Computed values

crystal & case & method & remark & result \\
\hline
clean Ge(001)-(2×1) surface & band of the rock of SiH2 bonded to Ge and Si (mixed with the rock of SiH3 bonded to Si; one mode per cell) at the reacting site after the step Si2H6(g) → Si2H5* + H* (at neighbouring atoms of two dimers in one row (bare Ge and bare Ge)), cell area 2.6 nm² & r2SCAN+rVV10 & not checked against measurements; the product may have lower forms & infrared intensity (per cell, field normal to the surface) 0.2 km/mol \\
clean Mo(110) & band of the C-C stretch of CH3 bonded to C (mixed with the rock of CH3 bonded to C; symmetric N-C stretch of CH bonded to two C and N; the highest in wavenumber of 3 such; one mode per cell) at the reacting site after the step SiH3(NiPr2) → SiH3* + NiPr2*, cell area 1.1 nm² & PBEsol & not checked against measurements; the product may have lower forms & infrared intensity (per cell, field normal to the surface) 0.3 km/mol \\
α-cristobalite SiO2(101) surface with 4.9 single silanol groups per nm² & band of the bend of OH bonded to Si (the 2nd highest in wavenumber of 3 such; one mode per cell) at the reacting site before the step Mg-O-H* + HfCl4 → Mg-O-HfCl3* + HCl (earlier: MgCp2 binds at O-H and loses Cp as CpH, then H2O replaces the grafted group's Cp with OH, releasing CpH), cell area 1.6 nm² & PBEsol & not checked against measurements; other bonds also changed, which the equation doesn't show; rough, from few k-points & infrared intensity (per cell, summed over both in-plane directions) 90 km/mol \\
pristine α-Al2O3(0001) & band of the rock of CH3 bonded to Si (mixed with the antisymmetric Si-C stretch of CH3 bonded to Si; the 2nd highest in wavenumber of 4 such; one mode per cell) at the reacting site after the step SiMe3Cl → SiMe3* + Cl*, cell area 1.4 nm² & PBEsol & not checked against measurements; other bonds also changed, which the equation doesn't show; the product may have lower forms; rough, from few k-points & infrared intensity (per cell, summed over both in-plane directions) 70 km/mol \\
a-HfO2 surface at a coverage of 6.7 OH/nm² & band of the O-H stretch of weakly hydrogen-bonded OH bonded to two Hf (the lower in wavenumber of 2 such; one mode per cell) at the reacting site before the step O-H* + O-HfCl3* → (O)2HfCl2* + HCl (earlier: HfCl4 binds at O-H and loses Cl as HCl), cell area 1.2 nm² & r2SCAN+rVV10 & not checked against measurements; one small patch, and a learned potential made the glass & infrared intensity (per cell, field normal to the surface) 71 km/mol \\
GaN(10-10), clean surface & band of the symmetric C-H stretch of CH3 bonded to N (8 modes per cell) at the reacting site after the step Hf(NMe2)4 → Hf(NMe2)3* + NMe2*, cell area 1.0 nm² & r2SCAN+rVV10 & not checked against measurements; the product may have lower forms & infrared intensity (per cell, field normal to the surface) 140 km/mol \\
H-passivated Si(100)-2×1 surface made up of H–Si–Si–H dimers & band of the antisymmetric Al-C stretch of CH3 bonded to Al (one mode per cell) at the reacting site after the step Si-H* + AlMe3 → Si-AlMe2* + CH4, cell area 1.2 nm² & PBEsol & not checked against measurements; the product may have lower forms; rough, from few k-points & infrared intensity (per cell, summed over both in-plane directions) 100 km/mol \\
Si0.5Ge0.5(100), with OH on each dimer's Si and H on its Ge, on alternate sides of the row & band of the Ge-H stretch of GeH bonded to three Si (one mode per cell) at the reacting site after the step O-H* + HfCl4 → O-HfCl3* + HCl, 1.2 nm² cell & PBEsol & not checked against measurements; one random arrangement of the alloy; the product may have lower forms; rough, from few k-points & infrared intensity (per cell, summed over both in-plane directions) 25 km/mol \\
clean Ir(111) & band of the bend of CH bonded to two C and Ir (mixed with the bend of CH bonded to two C and Pt; C-C stretch of CH bonded to two C and Pt; the highest in wavenumber of 6 such; one mode per cell) at the reacting site after the step Pt(MeCp)Me3 → Pt(MeCp)Me2* + Me*, cell area 1.0 nm² & r2SCAN+rVV10 & not checked against measurements; other bonds also changed, which the equation doesn't show; the product may have lower forms & infrared intensity (per cell, field normal to the surface) 1.3 km/mol \\
a-InGaZnO4 surface at a coverage of 6.9 OH/nm² & band of the bend of OH bonded to Al and Zn (mixed with the bend of OH bonded to two Zn; the higher in wavenumber of 2 such; one mode per cell) at the reacting site after the step O-AlCl2* + H2O → O-AlCl(OH)* + HCl (earlier: AlCl3 monomer binds at O-H and loses Cl as HCl), cell area 1.2 nm² & PBEsol & not checked against measurements; one small patch, and a learned potential made the glass; the product may have lower forms & infrared intensity (per cell, field normal to the surface) 23 km/mol \\
a-Si3N4 surface model with NH2 and NH terminations (areal densities of 4.3 and 4.3 nm⁻², respectively) & band of the umbrella of CH3 bonded to N (6 modes per cell) at the reacting site after the step N-H* + Hf(NMe2)4 → N-Hf(NMe2)3* + HNMe2, cell area 1.2 nm² & PBEsol & not checked against measurements; one small patch, and a learned potential made the glass; the product may have lower forms; rough, from few k-points & infrared intensity (per cell, summed over both in-plane directions) 100 km/mol \\
clean Rh(111) & band of the rock of CH3 bonded to O (2 modes per cell) at the reacting site before the step OMe* → O* + CH3* (earlier: OMe is adsorbed alone), cell area 1.0 nm² & r2SCAN+rVV10 & not checked against measurements & infrared intensity (per cell, field normal to the surface) 0.0 km/mol \\
(2×1)-O on W(110), 0.5 ML, threefold hollow adsorption & band of the symmetric C-H stretch of CH3 bonded to N (one mode per cell) at the reacting site after the step SiMe3(NMe2) → SiMe3* + NMe2*, cell area 1.1 nm² & PBEsol & not checked against measurements; the product may have lower forms & infrared intensity (per cell, field normal to the surface) 5.9 km/mol \\
Ru(0001), with a quarter layer of O in hcp hollows (2×2) & band of the symmetric W-F stretch of F bonded to Ru and W (one mode per cell) at the reacting site after the step WF6 → WF5* + F*, cell area 1.0 nm² & PBEsol & not checked against measurements; the product may have lower forms & infrared intensity (per cell, field normal to the surface) 25 km/mol \\
MgO(111) with a bridging OH density of 13.1 nm⁻² & band of the O-H stretch of OH bonded to three Mg (2 modes per cell) at the reacting site after the step O-H* + Hf(NMe2)4 → O-Hf(NMe2)3* + HNMe2, cell area 0.9 nm² & rev-vdW-DF2 & not checked against measurements; the product may have lower forms & infrared intensity (per cell, field normal to the surface) 5.3 km/mol \\
clean Cu(100) & band of the antisymmetric N-C stretch of CH3 bonded to N (mixed with the rock of CH3 bonded to N; one mode per cell) at the reacting site after the step SiMe3(NMe2) → SiMe3* + NMe2*, cell area 1.0 nm² & r2SCAN+rVV10 & not checked against measurements; the product may have lower forms & infrared intensity (per cell, field normal to the surface) 0.0 km/mol \\
θ-TaN(0001), with a full layer of NH in the places of the next N & band of the N-H stretch of NH bonded to three Ta (12 modes per cell), 0.9 nm² cell & rev-vdW-DF2 & not checked against measurements; an idealized termination & infrared intensity (per cell, field normal to the surface) 1.8 km/mol \\
clean Al(111) & band of the rock of CH3 bonded to N (the highest in wavenumber of 3 such; one mode per cell) at the reacting site before the step SiMe3* → SiMe2* + Me* (earlier: SiMe3(NMe2) dissociates at its bond to NMe2), cell area 1.1 nm² & PBEsol & not checked against measurements & infrared intensity (per cell, field normal to the surface) 1.3 km/mol \\
bare Co(0001) & band of the bend of CH bonded to two C and Co (the 3rd highest in wavenumber of 3 such; 2 modes per cell) at the reacting site after the step aniline → NHPh* + H* (aniline dissociates at a bond to H), 0.8 nm² cell & PBEsol & not checked against measurements; the product may have lower forms & infrared intensity (per cell, field normal to the surface) 19 km/mol \\
AlN(10-10), clean surface & band of the antisymmetric Al-N stretch of N bonded to three Al and Si (mixed with the skeletal bend at Al bonded to four N; the higher in wavenumber of 2 such; 2 modes per cell) at the reacting site after the step SiMe3(NMe2) → SiMe3* + NMe2*, cell area 0.9 nm² & PBEsol & not checked against measurements; the product may have lower forms & infrared intensity (per cell, field normal to the surface) 1.1 km/mol \\